HSE06+D3 predicts that cubic Xe (Pm3̄n) has a density of 2.893 g/cm³, a mean distance to the nearest neighbour of 4.348 Å, a lattice constant a of 8.447 Å and a mean distance from the Xe site to its first shell of neighbours of 4.867 Å. Measurements on Xe (solid, Fm-3m) find a density of 3.6 g/cm³.

r2SCAN gives orthorhombic CaMgSeS (Amm2) (-1.2% uniaxial strain along [010]) an energy relative to the unstrained cell of 0.727 meV/atom and a uniaxial stress, positive in tension of -0.822 GPa.

AM05 predicts that cubic TaNbWMo (F4̄3m) has a density of states within about 0.2 eV of the Fermi level of 0.599 states/eV per atom and a mean Fermi velocity of 7.784 10⁵ m/s.

HSE06 gives LiLa2TaO6 (P21/c) a calculated band gap of 5.62 eV.